According to LDA, K<sub>2</sub>BiSbO<sub>6</sub> (R3) has a calculated bandgap energy of 1.40 eV.
At the r²SCAN level, the (110) surface of W4Mo3 (I4/mmm) (6.7 Å film) shows a calculated bandgap energy of 0.00 eV.
At the GGA-PBE level, the (010) face of Zr<sub>2</sub>NbN<sub>3</sub> (Immm) (4.5 Å film) shows a calculated bandgap energy of 0.00 eV.
At the LDA level, the (001) face of CaI<sub>2</sub> (Pnnm) (13.7 Å film) shows a calculated bandgap energy of 3.50 eV. Experimentally, bulk CaI2 (P-3m1) has a band gap of 6.0 eV.